Computed values

We ran DFT-PBEsol on a neutral Cu-on-Pd antisite defect (site 6 of 7) in BiCuPd14 (space group Amm2) (32-atom cell, chemical potentials of the pure elements) and found that its E_f is 0.10 eV.